Computed values

[r²SCAN+rVV10] TlSbTeSe (space group P2_1/m, no. 11): density = 7.28 g/cm³, energy above competing phases = 29 meV/atom, cohesive energy = 2.88 eV/atom
[r2SCAN] TcAlSi (space group Fdd2, no. 43): density = 6.36 g/cm³, energy above competing phases = 46 meV/atom, cohesive energy = 5.47 eV/atom
[r²SCAN+rVV10] Pt3Au (space group Pm-3m): volume = 15.6 Å³ per atom
[r2SCAN] SrNi2O5 (space group C2/c): density = 4.94 g/cm³, energy above competing phases = 30 meV/atom, cohesive energy = 4.70 eV/atom
[r2SCAN] Gd(SeO3)F (space group P2_1/m, no. 11): magnetic moment = 1.17 μB per atom
[PBE] Cs2BaSn4 (space group P2_1/m, no. 11): density = 4.34 g/cm³, cohesive energy = 2.66 eV/atom
[r2SCAN] W2IrB2 (space group Cmmm): formation energy = -0.26 eV per atom
[HSE06] K3As7 (space group P-3, no. 147): calculated least direct gap = 2.38 eV
[PBE] LaNiGeH (space group I4_1md, no. 109): formation energy = -0.61 eV per atom
[r²SCAN+rVV10] ArTlTaCl6 (space group F-43m, no. 216): formation energy = -1.42 eV per atom
[PBE] LuSc(BO3)2 (space group R-3c, no. 167): magnetic moment = 0.00 μB per atom
[HSE06] LiNiF4 (space group P-42_1m, no. 113): magnetic moment = 0.17 μB per atom
[r²SCAN+rVV10] K3ScCl6 (space group P2_1/c, no. 14): volume = 28.4 Å³ per atom
[HSE06] NaLu2HF6 (space group C2/m, no. 12): calculated band gap = 6.63 eV
[r²SCAN+rVV10] caustic soda (space group Pnma, no. 62): bulk modulus = 36 GPa
[PBE] lead sulphide (space group Pm, no. 6): formation energy = -0.39 eV per atom; vs measured: PbS (Fm-3m): formation enthalpy = -100 kJ/mol (298 K)
[r2SCAN] MgBe2H6 (space group Ibam, no. 72): magnetic moment = 0.00 μB per atom
[PBE] Na5Mn6Sb4P2 (space group I4/mmm, no. 139): density = 4.43 g/cm³, energy above competing phases = 132 meV/atom, cohesive energy = 2.98 eV/atom, states at Fermi level = 0.29 per eV per atom
[r2SCAN] EuCo2P2 (space group I4/mmm, no. 139): largest atomic moment = 6.73 μB, magnetisation = 1.23 T, size of the spin polarisation at Fermi level = 37 %, lead of parallel spins over the best other order = -5 meV per magnetic atom
[r²SCAN+U] RbCrHfF7 (space group Amm2): density = 4.88 g/cm³, energy above competing phases = 51 meV/atom
[r²SCAN+rVV10] BaPb3Br4F4 (space group P4mm, no. 99): shear modulus = 20 GPa, Young's modulus = 53 GPa
[r²SCAN+U] Ni6MnO7 (space group R-3, no. 148): density = 6.56 g/cm³, energy above competing phases = 7 meV/atom
[r2SCAN] Rb3Y2Ta3O12 (space group Cm, no. 8): magnetic moment = 0.00 μB per atom
[r²SCAN+D4] Y3Bi4O8Br5 (space group P4mm, no. 99): formation energy = -2.22 eV per atom